At the MS2 level, TiPt₇Si₅Ge₃ (space group Pm) shows a D(E) averaged from about 0.4 eV below to about 0.4 eV above E_F of 0.384 states/eV per atom. According to revPBE, MnFe2Pt2Ni7 (space group Pmmm) has a D(E) averaged from about 0.4 eV below to about 0.4 eV above E_F of 0.823 states/eV per atom, a spin polarization near E_F of -37.85 % and a max. atomic spin moment m_s of 3.490 Bohr magnetons. At the LDA level, TiMn4Al8 (space group I4/mmm) (+6.75% shear strain between [110] and [001]) shows a D(E) averaged from about 0.4 eV below to about 0.4 eV above E_F of 0.753 states/eV per atom. According to r2SCAN, Hf₈C₃N₃ (space group C2/m) (+2% biaxial strain parallel to (001), zero out-of-plane strain) has a D(E) averaged from about 0.4 eV below to about 0.4 eV above E_F of 0.425 states/eV per atom, an E(ε) − E(0) of 16.48 meV atom⁻¹ and an average in-plane stress (σ_xx + σ_yy)/2 (tensile > 0) of 9.501 GPa. According to LDA, ordered ThSbSe₀.₅S₀.₅ (space group P2₁/m) (under 3 GPa) has a D(E) averaged from about 0.4 eV below to about 0.4 eV above E_F of 0.574 states/eV per atom. According to GFN1-xTB (tight binding), NbW₂MoSe₈ (space group Pmm2) (under uniaxial strain of +1.5% in the [001] direction) has a D(E) averaged from about 0.4 eV below to about 0.4 eV above E_F of 0.300 states/eV per atom, an E(ε) − E(0) of 1.811 meV atom⁻¹ and a σ_uniaxial (tensile > 0) of 1.993 GPa. According to PBEsol, SbGa₅As₆ (space group P31m) has a D(E) averaged from about 0.4 eV below to about 0.4 eV above E_F of 0.204 states/eV per atom. At the rSCAN level, Zr₅TiN₆ (space group Pmmm) shows a D(E) averaged from about 0.4 eV below to about 0.4 eV above E_F of 0.349 states/eV per atom. According to LDA, TiMo2WTe8 (space group Pmm2) has a D(E) averaged from about 0.4 eV below to about 0.4 eV above E_F of 0.423 states/eV per atom. At the vdW-DF-C09 level, As (space group Cmce) (at 2 GPa) shows a D(E) averaged from about 0.4 eV below to about 0.4 eV above E_F of 0.134 states/eV per atom. According to r2SCAN, ordered W₀.₅Mo₀.₅S₂ (space group Pmn2₁) has a D(E) averaged from about 0.4 eV below to about 0.4 eV above E_F of 0.281 states/eV per atom. At the PBE+D3(BJ) level, ordered NbSe₁.₅Te₀.₅ (space group P3̄m1) (P3̄m1-ordered, unlike-pair fraction 20%) shows a D(E) averaged from about 0.4 eV below to about 0.4 eV above E_F of 0.739 states/eV per atom and a total energy minus that of the P3m1 configuration in which 20% of pairs are unlike of 1.385 meV atom⁻¹. According to PBE, Co₃PtSi₈ (space group Cmmm) (under 4 GPa) has a D(E) averaged from about 0.4 eV below to about 0.4 eV above E_F of 0.282 states/eV per atom. At the PBEsol level, TiMoN₂ (space group Cc) shows a D(E) averaged from about 0.4 eV below to about 0.4 eV above E_F of 0.392 states/eV per atom. According to PBE, Hf₂TiNbN₄ (space group P2/m) has a D(E) averaged from about 0.4 eV below to about 0.4 eV above E_F of 0.376 states/eV per atom. According to PBEsol, CuZnO₂ (space group P3m1) has a D(E) averaged from about 0.4 eV below to about 0.4 eV above E_F of 0.638 states/eV per atom, a spin polarization near E_F of -5.22 %, a Hill-averaged shear modulus G_H of 26.23 GPa, a VRH Young's modulus of 74.26 GPa, a C11 of 184.9 GPa and a C12 of 130.0 GPa.